Simulation summary

formula & space group & functional & remark & ΔH$_{f}$ [eV/atom] \\
\hline
Al$_{5}$AgSe$_{8}$ & F$\bar{4}$3m & optB88-vdW & doubtful: it includes the strain energy of another functional's geometry & -0.81 \\